Computed values

r²SCAN with the RPA's correction gives a neutral Ir vacancy defect in trigonal IrPt2 (#164) a RPA-corrected iridium vacancy formation energy of 1.07 eV.